DFT results

formula  space group  functional  remark  energy of mixing from Ba3ReO6 and Sr3ReO6 in the I4/m structure [meV/atom]
BaSr2ReO6  I4/m  DFT-r2SCAN  doubtful: the cell and its end members may not have kept one structure  94.99